| crystal | space group | system | method | relative change in the (0001) interplanar spacing [%] |
|---|---|---|---|---|
| GeBi4Te7 | P-3m1 | -3% biaxial strain in the (0001) plane | rev-vdW-DF2 | 3.359 |
| β-GaS | P63/mmc | -2.25% biaxial strain in the (0001) plane | PBE+D3(BJ) | 1.041 |
| CrSe$_{2}$ | P-3m1 | biaxial ε$_{∥}$ = +3%, (0001) plane | rev-vdW-DF2 | -2.393 |
| delta-MoN | P6$_{3}$mc | biaxial ε$_{∥}$ = -0.8%, (0001) plane | r2SCAN | 0.479 |
| PbGe2C | P3m1 | -1% biaxial strain in the (0001) plane | rev-vdW-DF2 | 0.815 |
| 4H-SiC | - | biaxial ε$_{∥}$ = +1.5%, (0001) plane | PBEsol | -0.304 |
| Ge$_{2}$Ga$_{2}$Te$_{5}$ | P-3m1 | biaxial ε$_{∥}$ = -1.2%, (0001) plane | r²SCAN+rVV10 | 1.050 |
| InCu$_{3}$O$_{2}$ | R-3m | biaxial ε$_{∥}$ = +1.6%, (0001) plane | PBEsol | -1.942 |